VRu3Ge2 (#164) | r2SCAN meta-GGA | highest magnetic moment on any atom: 1.06 Bohr magnetons | magnetization: 0.00 T | modulus of the electron spin polarization P(EF): 0.00 % | FM stabilisation energy against the most favourable competing order: -7 meV per magnetic atom
NaCa6Mn7Te14 (#148) | r2SCAN meta-GGA (remark: the magnetic order is undecided) | highest magnetic moment on any atom: 4.53 Bohr magnetons | magnetization: 0.50 T | modulus of the electron spin polarization P(EF): 100 % | FM stabilisation energy against the most favourable competing order: 3 meV per magnetic atom
Fe5Co2Al7 (#12) | r2SCAN meta-GGA | highest magnetic moment on any atom: 2.08 Bohr magnetons | magnetization: 0.00 T | modulus of the electron spin polarization P(EF): 0.00 %
SnGeC (#12) | r2SCAN meta-GGA | highest magnetic moment on any atom: 0.16 Bohr magnetons | magnetization: 0.00 T | modulus of the electron spin polarization P(EF): 0.00 % | FM stabilisation energy against the most favourable competing order: -8 meV per magnetic atom
Cr4O7 (#2) | r2SCAN+U | highest magnetic moment on any atom: 2.22 Bohr magnetons | magnetization: 1.09 T | modulus of the electron spin polarization P(EF): 100 % | FM stabilisation energy against the most favourable competing order: 35 meV per magnetic atom
Au2(O2)F6 (#88) | r2SCAN+rVV10 (remark: the magnetic order is undecided) | highest magnetic moment on any atom: 0.57 Bohr magnetons | magnetization: 0.14 T | modulus of the electron spin polarization P(EF): 70 % | FM stabilisation energy against the most favourable competing order: 0.0 meV per magnetic atom
Lu2NiO4 (#2) | r2SCAN+U (remark: the magnetic order is undecided) | highest magnetic moment on any atom: 1.68 Bohr magnetons | magnetization: 0.09 T | FM stabilisation energy against the most favourable competing order: -59 meV per magnetic atom
BeMn3O4 (#121) | HSE06 hybrid DFT | highest magnetic moment on any atom: 4.02 Bohr magnetons | magnetization: 0.00 T | FM stabilisation energy against the most favourable competing order: -210 meV per magnetic atom
Y3Co13Al2 (#65) | r2SCAN meta-GGA | highest magnetic moment on any atom: 1.88 Bohr magnetons | magnetization: 0.34 T | modulus of the electron spin polarization P(EF): 24 % | FM stabilisation energy against the most favourable competing order: -13 meV per magnetic atom
VO2 (I-4) | r2SCAN+U | highest magnetic moment on any atom: 1.23 Bohr magnetons | magnetization: 0.17 T | FM stabilisation energy against the most favourable competing order: 13 meV per magnetic atom
Cr2SiBi (#2) | r2SCAN+rVV10 (remark: the magnetic order is undecided) | highest magnetic moment on any atom: 3.15 Bohr magnetons | magnetization: 0.00 T | modulus of the electron spin polarization P(EF): 0.00 % | FM stabilisation energy against the most favourable competing order: -190 meV per magnetic atom
VGaSi2 (#5) | r2SCAN meta-GGA (remark: the magnetic order is undecided) | highest magnetic moment on any atom: 0.20 Bohr magnetons | magnetization: 0.03 T | modulus of the electron spin polarization P(EF): 12 % | FM stabilisation energy against the most favourable competing order: 1 meV per magnetic atom
Cr2O3(PO4) (#1) | r2SCAN+U | highest magnetic moment on any atom: 2.31 Bohr magnetons | magnetization: 0.26 T | FM stabilisation energy against the most favourable competing order: 1 meV per magnetic atom
NiNbF8 (#65) | r2SCAN+U+rVV10 (remark: the magnetic order is undecided) | highest magnetic moment on any atom: 1.03 Bohr magnetons | magnetization: 0.00 T | FM stabilisation energy against the most favourable competing order: -1 meV per magnetic atom
Ca7B2 (P31m) | r2SCAN meta-GGA (remark: the magnetic order is undecided) | highest magnetic moment on any atom: 0.04 Bohr magnetons | magnetization: 0.01 T | modulus of the electron spin polarization P(EF): 3 %
FeSnAs (#59) | r2SCAN+rVV10 | highest magnetic moment on any atom: 2.59 Bohr magnetons | magnetization: 0.48 T | modulus of the electron spin polarization P(EF): 9 %
Nb2VO5 (#36) | r2SCAN+U | highest magnetic moment on any atom: 2.14 Bohr magnetons | magnetization: 0.00 T | FM stabilisation energy against the most favourable competing order: -40 meV per magnetic atom
FePdSnGeS4 (#1) | r2SCAN+rVV10 | highest magnetic moment on any atom: 3.36 Bohr magnetons | magnetization: 0.00 T | modulus of the electron spin polarization P(EF): 21 % | FM stabilisation energy against the most favourable competing order: -90 meV per magnetic atom
Zn3CoTe5 (#51) | r2SCAN+rVV10 | highest magnetic moment on any atom: 1.34 Bohr magnetons | magnetization: 0.05 T | modulus of the electron spin polarization P(EF): 86 % | FM stabilisation energy against the most favourable competing order: 18 meV per magnetic atom
V3Rh5 (#55) | r2SCAN meta-GGA (remark: the magnetic order is undecided) | highest magnetic moment on any atom: 0.90 Bohr magnetons | magnetization: 0.21 T | modulus of the electron spin polarization P(EF): 16 % | FM stabilisation energy against the most favourable competing order: 0.8 meV per magnetic atom
Sc7Si3 (#62) | r2SCAN meta-GGA (remark: the magnetic order is undecided) | highest magnetic moment on any atom: 0.15 Bohr magnetons | magnetization: 0.04 T | modulus of the electron spin polarization P(EF): 30 % | FM stabilisation energy against the most favourable competing order: 0.0 meV per magnetic atom
Gd2MgO4 (Pnma) | r2SCAN meta-GGA (remark: the magnetic order is undecided) | highest magnetic moment on any atom: 6.85 Bohr magnetons | magnetization: 0.00 T | FM stabilisation energy against the most favourable competing order: -3 meV per magnetic atom
YFeBC (#26) | r2SCAN meta-GGA | highest magnetic moment on any atom: 2.11 Bohr magnetons | magnetization: 0.46 T | modulus of the electron spin polarization P(EF): 3 % | FM stabilisation energy against the most favourable competing order: 21 meV per magnetic atom
BaCo2NbN3 (P21/m) | HSE06 hybrid DFT (remark: the magnetic order is undecided) | highest magnetic moment on any atom: 2.11 Bohr magnetons | magnetization: 0.48 T | FM stabilisation energy against the most favourable competing order: 0.0 meV per magnetic atom
FeOs4Al3 (#123) | r2SCAN meta-GGA | highest magnetic moment on any atom: 2.82 Bohr magnetons | magnetization: 0.00 T | modulus of the electron spin polarization P(EF): 0.00 % | FM stabilisation energy against the most favourable competing order: -109 meV per magnetic atom
SrCrF5 (#19) | r2SCAN+U (remark: the magnetic order is undecided) | highest magnetic moment on any atom: 2.37 Bohr magnetons | magnetization: 0.00 T | FM stabilisation energy against the most favourable competing order: -0.6 meV per magnetic atom
ScZr4Ti3Fe16 (#160) | r2SCAN meta-GGA | highest magnetic moment on any atom: 2.53 Bohr magnetons | magnetization: 0.94 T | modulus of the electron spin polarization P(EF): 2 %
BaCoInO4 (#7) | r2SCAN+U | highest magnetic moment on any atom: 2.79 Bohr magnetons | magnetization: 0.00 T | FM stabilisation energy against the most favourable competing order: -49 meV per magnetic atom
Ti2RuIr2SiO12 (Cmmm) | r2SCAN+U | highest magnetic moment on any atom: 0.72 Bohr magnetons | magnetization: 0.00 T | modulus of the electron spin polarization P(EF): 0.00 % | FM stabilisation energy against the most favourable competing order: -34 meV per magnetic atom
Mn2NiGa (#129) | r2SCAN meta-GGA | highest magnetic moment on any atom: 3.61 Bohr magnetons | magnetization: 0.23 T | modulus of the electron spin polarization P(EF): 76 %
La2CoTiS5 (#58) | r2SCAN+rVV10 | highest magnetic moment on any atom: 1.73 Bohr magnetons | magnetization: 0.00 T
Co4AsO7 (#216) | r2SCAN+U | highest magnetic moment on any atom: 2.33 Bohr magnetons | magnetization: 0.00 T | modulus of the electron spin polarization P(EF): 0.00 % | FM stabilisation energy against the most favourable competing order: -158 meV per magnetic atom